* antipolar orthorhombic HfO2 (space group Pbca) in which scandium substitutes for 3.12% of the cations and fluorine for 1.56% of the anions, fully relaxed Hf31ScO63F supercell, one special quasi-random structure: r2SCAN+rVV10 effective coordination of F atoms 2.9, average bond length l_av of F 2.207 Å
* antipolar orthorhombic HfO2 (space group Pbca) in which yttrium substitutes for 12.5% of the cations and fluorine for 6.25% of the anions, fully relaxed Hf28Y4O60F4 supercell, one special quasi-random structure: r2SCAN+rVV10 effective coordination of F atoms 2.8, average bond length l_av of F 2.232 Å